formula & case & method & remark & result \\
\hline
bare α-Al$_2$O$_3$ (0001) substrate & Cl atom (bonded to Ga, and to Al of the surface; one of 3 alike) of intact adsorbed GaCl3, areal coverage of 0.73 per square nanometer & r²SCAN ΔSCF on r²SCAN+rVV10 geometries & its lab check passed, but had no case like this & E$_B$(Cl 2p3/2) (adsorbate-free surface E$_{vac}$ = 0, calibrated to one experimental line) 205.02 eV \\
AlN(0001) with 75% F coverage relative to the top-layer Al sites & Cl atom (bonded to Al of the surface) of reacted SiH2Cl2 (split into ClH2Si (on Al and F) and Cl (on Al)), areal coverage of 1.00 per square nanometer & r²SCAN ΔSCF on r²SCAN+rVV10 geometries & its lab check passed, but had no case like this; the slab has an unscreened polarization field; the slab's own field lowers the top's lines by roughly 0.55 eV against the substrate's; other products may be lower & E$_B$(Cl 2p3/2) (adsorbate-free surface E$_{vac}$ = 0, calibrated to one experimental line) 204.30 eV \\
pristine Co(0001) & Cl atom (bonded to Ta, and to 2 Co of the surface; one of 2 alike) of intact adsorbed TaCl5, areal coverage of 1.19 per square nanometer & PBEsol ΔSCF on r²SCAN+rVV10 geometries & its lab check passed, but had no case like this & Cl 2p3/2 core-level binding energy (CLBE, Fermi-level reference, aligned to one measured peak) 198.93 eV \\
clean c-TaN(100) with a distorted structure & Cl atom (bonded to 2 Ta of the surface) of reacted SiCl2 (split into ClSi (on N and Ta) and Cl (on Ta)), areal coverage of 0.65 per square nanometer & PBEsol ΔSCF on r²SCAN+rVV10 geometries & its lab check passed, but had no case like this; the thin slab distorts; the surface is metastable, as it has a lower form; includes a rearrangement of the slab; the slab is probably too thin, so it may be 0.4 eV off; other products may be lower & Cl 2p3/2 core-level binding energy (CLBE, Fermi-level reference, aligned to one measured peak) 199.09 eV \\